Computed values

L12 Pd3Au was studied in DFT (r2SCAN), where its reflectivity at 450 nm equals 60 %, its reflectivity at 550 nm equals 64 %, its reflectivity at 633 nm equals 67 % and its reflectivity at 650 nm equals 67 %.